crystal, symmetry, theory, remark, energy relative to the Cm order with 44% unlike pairs [meV/atom]
B₂SbAs, P3m1, WC, doubtful: it includes the strain energy of another functional's geometry, 10.14